formula & space group & theory & ΔEf [eV per atom] \\
\hline
NaCdBi & F-43m & r2SCAN+rVV10 & -0.3 \\
BaSrLuBiO6 & Pc & r2SCANh & -2.7 \\
NiAgY₂O₅ & P3, trigonal & r2SCAN+U & -2.5 \\
TbFe4Ge2 & P42/mnm & r2SCAN meta-GGA & -0.3 \\